First-principles data

r²SCAN run on TaO2F in P3121 finished: magnetic moment = 0.0 Bohr magnetons per atom
r²SCAN run on LaAl2Si2 in I4/mmm, no. 139 finished: magnetic moment = 0.0 Bohr magnetons per atom
r²SCANh run on NaTlRhMo2O3(PO4)3 in P2_1/m, no. 11 (remark: the magnetic order is undecided) finished: magnetic moment = 0.1 Bohr magnetons per atom
r²SCAN run on Fe7Co8Sb in Pm-3m, no. 221 finished: magnetic moment = 2.2 Bohr magnetons per atom
r²SCAN run on Sr2TiSiO6 in P-1, no. 2 finished: magnetic moment = 0.0 Bohr magnetons per atom
r²SCAN+D4 run on TeO2 in Pbcn, no. 60 finished: magnetic moment = 0.0 Bohr magnetons per atom
r²SCAN run on Co3Ni20B6 in Fm-3m finished: magnetic moment = 0.0 Bohr magnetons per atom
r²SCAN run on LiVMo2N4 in Pnnm, no. 58 finished: magnetic moment = 0.0 Bohr magnetons per atom
r²SCAN run on VPO5 in Pmmn, no. 59 finished: magnetic moment = 0.0 Bohr magnetons per atom
r²SCAN+rVV10 run on AgCuSF6 in P-1 finished: magnetic moment = 0.0 Bohr magnetons per atom
r²SCAN+U+rVV10 run on NiAl2Cl8 in C2/c, no. 15 (remark: the magnetic order is undecided) finished: magnetic moment = 0.0 Bohr magnetons per atom
r²SCAN run on FeGaB in P2/c (remark: the magnetic order is undecided) finished: magnetic moment = 0.6 Bohr magnetons per atom
r²SCAN run on ZrCoPd2 in Pbcm, no. 57 finished: magnetic moment = 0.0 Bohr magnetons per atom
r²SCAN+rVV10 run on B6P in Cmce, no. 64 finished: magnetic moment = 0.0 Bohr magnetons per atom
r²SCAN run on TaOsC in P4/nmm, no. 129 finished: magnetic moment = 0.0 Bohr magnetons per atom
r²SCAN run on LaW2N3 in P4/mmm, no. 123 finished: magnetic moment = 0.0 Bohr magnetons per atom
r²SCAN+U+rVV10 run on VO(NO3)2 in I4/mcm, no. 140 finished: magnetic moment = 0.0 Bohr magnetons per atom
r²SCAN run on La2MoO6 in P-3m1, no. 164 finished: magnetic moment = 0.0 Bohr magnetons per atom
r²SCAN run on WRu27Si26 in Pm-3m, no. 221 finished: magnetic moment = 0.0 Bohr magnetons per atom
r²SCAN run on RbNaCoMnSe3 in P-1, no. 2 (remark: the magnetic order is undecided) finished: magnetic moment = 0.2 Bohr magnetons per atom
r²SCAN run on Ni3PtSi4 in P21/m finished: magnetic moment = 0.0 Bohr magnetons per atom
r²SCAN+rVV10 run on NaCdAs in P6_3mc, no. 186 finished: magnetic moment = 0.0 Bohr magnetons per atom
r²SCAN run on TiFeAl in I4mm finished: magnetic moment = 0.0 Bohr magnetons per atom
r²SCAN run on Mn13Pd7Zn in Imm2, no. 44 finished: magnetic moment = 0.2 Bohr magnetons per atom
r²SCAN+U run on Cu2Mn(PO4)2 in P1, no. 1 finished: magnetic moment = 0.0 Bohr magnetons per atom
r²SCAN run on La2Pd3Pb5 in Cmc21 finished: magnetic moment = 0.0 Bohr magnetons per atom
r²SCAN run on ScAl2N3 in I4cm finished: magnetic moment = 0.0 Bohr magnetons per atom
r²SCAN+rVV10 run on BiPtO4 in P2/c, no. 13 finished: magnetic moment = 0.0 Bohr magnetons per atom
r²SCAN+rVV10 run on Bi2Po2Te in Pnma finished: magnetic moment = 0.0 Bohr magnetons per atom
r²SCAN+rVV10 run on SrAg2F4 in R-3m, no. 166 finished: magnetic moment = 0.0 Bohr magnetons per atom
r²SCAN+rVV10 run on In2GeTe4 in I-4, no. 82 finished: magnetic moment = 0.0 Bohr magnetons per atom
r²SCAN run on Sc2VFe3 in P6_3/mmc, no. 194 finished: magnetic moment = 0.4 Bohr magnetons per atom